Simulation summary

Formula  Space group  Theory  Calculated smallest direct gap [eV]  Hole mass (harmonic mean over directions) [m_e]
Al1 Bi1 Cu2 O1 Se3  P1, No. 1  HSE  1.746  1.039